rMS-RPBEl gives N<sub>2</sub>TaTi (P-62m) a D(E) averaged from about 0.4 eV below to about 0.4 eV above E<sub>F</sub> of 0.595 states/eV per atom. DFT (PBEsol) predicts that AgRbSe (P4/nmm) has a largest normal-mode wavenumber at the simulation cell's Brillouin-zone center of 141.9 cm-1. r2SCAN meta-GGA gives CoRh<sub>2</sub>Ti<sub>3</sub> (P4/mmm) (remark: doubtful) a computed band-gap energy of 0.00 eV. MACE-MPA-0+D3(BJ) (machine-learned potential) predicts that BrNTi (R-3m) (remark: without LO-TO splitting) has a top zone-centre optical mode of 523 cm-1. HSE06 hybrid DFT gives BaCuInSi<sub>2</sub> (I-4m2) a cell volume per atom of 21.7 Å³/atom. r2SCAN meta-GGA gives P<sub>4</sub>Ru (C222<sub>1</sub>) (remark: without LO-TO splitting) a top zone-centre optical mode of 527 cm-1. DFT (PBEsol) predicts that Rb2K2SeS (Pmn21) has a cell volume per atom of 33.3 Å³/atom. DFT (PBEsol) predicts that Cs₂AsBr₅ (I4mm, tetragonal) has a cell volume per atom of 38.4 Å³/atom. r2SCANh predicts that LaLu<sub>3</sub>O<sub>6</sub> (Pmn2<sub>1</sub>) ((100) in-plane biaxial strain of +2%, no out-of-plane cell relaxation) has a computed minimum vertical band gap of 3.854 eV. SevenNet-0 (machine-learned potential) gives Al8P4As3Sb (P3m1) (-1.5% uniaxial strain along [11-20]) a cell volume per atom of 22.6 Å³/atom. rSCAN predicts that CsS<sub>2</sub>Sc (R-3m) has a cell volume per atom of 25.9 Å³/atom. v2-sregTM gives I<sub>6</sub>MgPb<sub>2</sub> (C2/m) a hole effective mass m<sub>h</sub>* harmonically averaged over directions of 0.746 m_0. DFT (PBEsol) gives SrLa2O4 (Fd-3m) (remark: without LO-TO splitting) a top zone-centre optical mode of 479 cm-1. rev-vdW-DF2 predicts that K2Li2HfTe4 (C222) has an electron effective mass m* of 0.97 m_0. BEEF-vdW gives Al<sub>6</sub>CuPt<sub>4</sub>Rh (I4/mmm) a cell volume per atom of 14.7 Å³/atom. PBEsol+SOC gives Co<sub>3</sub>FeS<sub>4</sub> (I-42m) (remark: doubtful: it includes the strain energy of another functional's geometry) an E<sub>mix</sub> (ref. FeS and CoS, both P4/nmm) of 45.26 meV/atom. DFT-LDA predicts that CdHg<sub>3</sub>MgO<sub>5</sub> (P1) (remark: doubtful: the cell and its end members may not have kept one structure) has an E<sub>mix</sub> (ref. MgCd<sub>4</sub>O<sub>5</sub> and MgHg<sub>4</sub>O<sub>5</sub>, both I-4) of -3.399 meV/atom. DFT (PBEsol) gives Al<sub>3</sub>V<sub>2</sub> (C2/m) a lowest optical phonon frequency at Γ (imaginary shown as negative) of 190.9 cm-1. DD-RSH-CAM predicts that Au<sub>4</sub>BrClK<sub>6</sub> (I4/mmm) has a computed minimum vertical band gap of 1.229 eV. DFT (PBEsol) predicts that CuMg<sub>3</sub>Pt<sub>2</sub> (P4/mmm) (remark: without LO-TO splitting) has a top zone-centre optical mode of 318 cm-1. rigid-ion Morse (force field) predicts that GeZrSnO6 (Cm) has a cell volume per atom of 12.1 Å³/atom. DFT-LDA predicts that AlAuSe<sub>2</sub> (P4<sub>2</sub>/m) has a B<sub>0</sub> of 21 GPa. r2SCAN meta-GGA predicts that Au<sub>4</sub>HfMg<sub>2</sub>Zr (P4/mmm) has a D(E) averaged from about 0.2 eV below to about 0.2 eV above E<sub>F</sub> of 0.469 states/eV per atom. PET-MAD-S 1.6 (machine-learned potential) gives Br<sub>6</sub>Tl<sub>2</sub>Zr (C2/m) a cell volume per atom of 33.2 Å³/atom. MACE-MPA-0 (machine-learned potential) predicts that Fe<sub>2</sub>Hf<sub>3</sub>Ni (P4/mmm) (under uniaxial strain of +1% in the [100] direction) has an E(ε) − E(0) of 0.888 meV/atom and a uniaxial stress (+ tensile, − compressive) of 1.817 GPa. MACE-MPA-0 (machine-learned potential) predicts that ScCu5 (F-43m) has a B<sub>0</sub> of 113 GPa. rVV10 gives SeTeZr (P3m1) a computed band-gap energy of 0.00 eV. DFT (PBEsol) predicts that ordered Mg<sub>0.5</sub>Zn<sub>0.5</sub>S (I-42d) (at a pressure of 4 GPa) (remark: without LO-TO splitting) has a top zone-centre optical mode of 384 cm-1. rVV10 gives FTi (R-3m) (under biaxial strain of +2% in the (0001) plane) (remark: doubtful: the average over energy may be far from the value at the Fermi level itself, and can even change the other way) a D(E) averaged from about 0.2 eV below to about 0.2 eV above E<sub>F</sub> of 0.444 states/eV per atom and a Fermi-surface average of v<sub>F</sub> of 1.089 10⁵ m/s. r2SCAN meta-GGA gives AlBGa<sub>2</sub>N<sub>4</sub> (P-42m) a computed band-gap energy of 3.41 eV. HSE06+D3(BJ) gives AuBr<sub>6</sub>Zr (P-1) a lowest optical phonon frequency at Γ (imaginary shown as negative) of 38.60 cm-1. rVV10 predicts that AgC<sub>2</sub>F<sub>6</sub>O<sub>6</sub>SSe (P1) has an enthalpy of formation of -1.11 eV/atom.